When the initial uptake of (benzene)(1,3-cyclohexadiene)ruthenium after the inhibitor bis(dimethylamino)dimethylsilane (100 Pa; a layer with a one-molecule gap in each cell wherever it stays) on clean TiN(100) vs. a-SiO$_{2}$ with 4.1 OH/nm² (precursor gas at 10 Pa) is calculated with transition-state theory on rev-vdW-DF2//r2SCAN+rVV10 (no better than guessing on published processes) (remark: this method missed its lab check on sticking probabilities; first steps on ideal surfaces, not a film's selectivity; one patch of a glass that a learned potential made; the limits are for a further step that takes 1 s or no time; the slab has a lower form; this approach missed its lab check on selectivity; uptake on SiO2 is rough; uptake on TiN(100) is rough), the lower bound on log10 of the TiN(100):SiO$_{2}$ uptake-rate ratio at 250 °C is 17.7 and the upper estimate of the log10 relative uptake rate, TiN (100) versus SiO$_{2}$, at 250 °C is 19.2.